LiCoSi$_{2}$O$_{6}$ (Cc) by PBE+U → ΔE$_{f}$ -2.62 eV/atom
SnSi$_{11}$ (C222), +1.5% biaxial strain in the (001) plane by PET-MAD-S 1.6 (machine-learned potential) → E$_{strained}$ − E$_{unstrained}$ 3.933 meV/atom, average in-plane stress (tensile positive) 2.559 GPa
rubidium hexafluoroplatinate(IV) (P$\bar{3}$m1) by SevenNet-0 (machine-learned potential) → atomic volume 17.8 Å^3/atom
In$_{3}$GaP$_{2}$As$_{2}$ (Pmm2) by DFT-r2SCAN (remark: without LO-TO splitting) → maximum zone-center phonon frequency (no LO-TO splitting) 332 cm⁻¹
IrPt$_{2}$NiSi$_{4}$ (Pm), +1% biaxial strain in the (010) plane by DFT-PBEsol → unit-cell parameter a 5.434 Å, lattice parameter b 3.462 Å, cell parameter along the c axis 5.955 Å, D$_{calc}$ 11.17 g cm⁻³, mean nearest-neighbour (NN) spacing 2.371 Å, distance from platinum to the closest atom in its first coordination shell 2.406 Å
Pb$_{5}$C$_{4}$Ge (P3m1) by rVV10 → average DOS within approximately ±0.2 eV of the Fermi level 0.256 states/eV per atom
indium(III) bromide (R$\bar{3}$c) by DFT-r2SCAN → D$_{calc}$ 4.945 g cm⁻³, mean nearest-neighbour (NN) spacing 2.710 Å, unit-cell parameter a 6.707 Å, cell parameter along the c axis 18.33 Å, ⟨d$_{NN}$⟩ (Br site, 2-fold coordination) 2.710 Å; vs experiment: InBr3 (C2/m): density 4.75 g/cm³
HfNbSi$_{2}$O$_{8}$ (P2), -3.6% uniaxial strain along [100] by PET-OMAD-S (machine-learned potential) → atomic volume 10.5 Å^3/atom
Ta2WC3 (Immm) by DFT-PBEsol → ΔE$_{f}$ -0.40 eV/atom
SiC (P-6m2) by GFN1-xTB (tight binding) → average DOS within approximately ±0.2 eV of the Fermi level 0.405 states/eV per atom, average Fermi velocity 5.684 10⁵ m/s, relative total energy (Cm phase taken as zero) 687.7 meV/atom
Ni$_{3}$Pb$_{2}$ (R$\bar{3}$m) by PET-OMat-S (machine-learned potential) → C$_{44}$ 34.52 GPa, Poisson's ratio ν$_{H}$ in the Hill approximation 0.329, speed of sound (longitudinal, polycrystalline) 3.513 km s⁻¹, speed of sound (shear waves, polycrystal) 1.773 km s⁻¹, Debye temperature derived from elastic moduli 229.9 K
Rh6B2Sn5 (P-62m), +0.8% uniaxial strain along [11-20] by DFT-PBEsol → mean transverse strain ε$_{trans}$ -0.220 %
CoZnO$_{2}$ (P3m1), spins alternating (10-10) planes by DFT-PBEsol → atomic volume 11.5 Å^3/atom
Fe$_{7}$Co$_{3}$Pd$_{3}$Ni (P4mm), +3.6% biaxial strain in the (001) plane by DFT-PBE → atomic volume 12.7 Å^3/atom
Ti$_{2}$SnO$_{6}$ (C2), -1% biaxial strain in the (001) plane by DFT-r2SCAN → unit-cell parameter a 9.662 Å, lattice parameter b 5.338 Å, cell parameter along the c axis 6.065 Å, D$_{calc}$ 3.296 g cm⁻³, mean nearest-neighbour (NN) spacing 1.824 Å, distance from oxygen to the closest atom in its first coordination shell 1.805 Å
ordered Hf$_{0.5}$Ti$_{0.5}$N (P4/mmm) by DFT (LDA) → ΔE$_{f}$ -2.11 eV/atom
Al$_{4}$TeSe$_{2}$S (R3m) by DFT (LDA) → m$_{h}$* (harmonic average over directions) 0.301 mₑ, polycrystalline shear modulus in the Voigt-Reuss-Hill approximation 18.92 GPa, Hill Young's modulus E$_{H}$ 47.70 GPa, C$_{11}$ 93.98 GPa, C$_{12}$ 25.37 GPa
cubic double perovskite Ba$_{2}$CaMoO$_{6}$, +3% biaxial strain in the (001) plane by SCAN → electron effective mass 0.97 mₑ
TiNbCo$_{4}$ (F$\bar{4}$3m), +3% biaxial strain in the (110) plane by DFT-r2SCAN → average DOS within approximately ±0.2 eV of the Fermi level 1.527 states/eV per atom
Ge5SiN8 (R-3m) by DFT-PBEsol → unit-cell parameter a 5.765 Å, cell parameter along the c axis 14.10 Å, D$_{calc}$ 6.180 g cm⁻³, mean nearest-neighbour (NN) spacing 1.907 Å, distance from germanium to the closest atom in its first coordination shell 1.872 Å, longest center-to-vertex distance in the Ge coordination polyhedron 1.991 Å
ZrMn$_{6}$Al$_{3}$As$_{3}$ (P$\bar{6}$m2) by DFT-PBEsol → atomic volume 13.8 Å^3/atom
nickel selenide, nanosheet, +2% biaxial strain in its plane by DFT-PBE → mean nearest-neighbour (NN) spacing 2.345 Å, thickness excluding van der Waals radii 2.490 Å, distance from nickel to the closest atom in its first coordination shell 2.345 Å, longest center-to-vertex distance in the Ni coordination polyhedron 2.345 Å
Mg$_{6}$SSe$_{5}$ (Cm) by vdW-DF-cx+U → electron effective mass 0.21 mₑ
WMoS$_{3}$Se (P3m1), -2% biaxial strain in the (0001) plane by HSE06@PBE → calculated E$_{g}$ 1.30 eV